DFT results

| Crystal | Symmetry | Case | Theory | net magnetization [Bohr magnetons per atom] |
|---|---|---|---|---|
| cubic MgCo2 | Fd-3m | spins up-up-down-down | LDA | 0.00 |